PET-OMat-S (machine-learned potential) predicts that LuNbSi in P4/nmm (remark: without LO-TO splitting) has a top optical phonon of 309 cm⁻¹.
r2SCAN gives TiRuPtAl in P4mm, no. 99 (remark: without LO-TO splitting) a top optical phonon of 395 cm⁻¹.
r²SCAN+D3(BJ) predicts that InSbSe3 in Cmc21 (-1.5% uniaxial strain along [100]) (remark: without LO-TO splitting) has a top optical phonon of 229 cm⁻¹.
vdW-DF2 gives HfAu2In in Fm-3m (remark: without LO-TO splitting) a top optical phonon of 104 cm⁻¹.